Crystal, Symmetry, Functional, Remark, Result
CdLa2PbO6, R3, HLE17, doubtful, harmonic mean of the directional hole effective masses 2.599 m_e
B2NP, P-4m2, r2SCAN, -, harmonic mean of the directional hole effective masses 0.276 m_e
Sr3PCl3, Pm-3m, TASK, -, harmonic mean of the directional hole effective masses 0.544 m_e
Mo3TeS2Se3, Cm, TASK, -, harmonic mean of the directional hole effective masses 0.944 m_e
ZnPb2SeTe2, I-4m2, LAK, -, harmonic mean of the directional hole effective masses 0.579 m_e
Cu3KS2, P-3m1, HLE16, -, harmonic mean of the directional hole effective masses 1.087 m_e
Cd4STe3, Pmm2, r²SCAN+D3(BJ)-ATM, -, harmonic mean of the directional hole effective masses 0.237 m_e
Cu2Mg2Ca3As4, P-3m1, r2SCAN, -, harmonic mean of the directional hole effective masses 0.163 m_e
Al3InP3Sb, P3m1, PBEsol, -, harmonic mean of the directional hole effective masses 0.270 m_e; G_Hill 35.28 GPa; polycrystalline Young's modulus (Hill) 90.72 GPa; C11 121.4 GPa; C12 48.51 GPa
Zn3CdBe2Se6, P3m1, TASK, -, harmonic mean of the directional hole effective masses 0.637 m_e
NbTaPbO6, Cm, LDA, -, harmonic mean of the directional hole effective masses 0.701 m_e
AlGaAg2O4, I-4, MVS, doubtful, harmonic mean of the directional hole effective masses 2.728 m_e